Simulation summary

Within r2SCAN+D3(BJ), P substituting for O (site 2 of 2) in LaScBi2O6 [R3] (1 in 24) (remark: doubtful: it includes the strain energy of another functional's geometry) is found to have a substitution energy of 5.3 eV.
Within PET-OMat-S (machine-learned potential), NbMo [Fd-3m] is found to have an average volume per atom of 17 Å^3/atom.
MgSc5Cu4Ni2 [Cm] was studied in DFT (r2SCAN), where its enthalpy of formation equals -0.3 eV per atom.
The Cd_V defect in FeV2O4 [Fd-3m] (1 in 8) was studied in DFT (r2SCAN), where its N(E) within ~0.4 eV of EF equals 0.473 states/eV per atom, its spin polarization near the Fermi level equals -100 %, its cell spin magnetic moment equals 3 μB and its maximum local spin moment equals 3.623 μB.
Within hybrid DFT (HSE06), KRbSn2S3 [R-3m] is found to have an average volume per atom of 36 Å^3/atom.
A neutral Rh vacancy in IrRhIn2 [P4/mmm] (32-atom cell) was studied in DFT-PBEsol, where its N(E) within ~0.4 eV of EF equals 0.412 states/eV per atom.
Within DFT (LDA), a (010) slab of SrScCuTe3 [P21/m] (8.4 Å film) is found to have an ionization potential of 5.0 eV.
Pb substituting for Al in WAlO4 [C2/m] (1 in 6) was studied in hybrid DFT (HSE06), where its theoretical widest DOS gap near the Fermi level EF equals 1.551 eV, its theoretical energy separation between the highest filled and lowest empty states equals 1.551 eV and its cell spin magnetic moment equals 1 μB.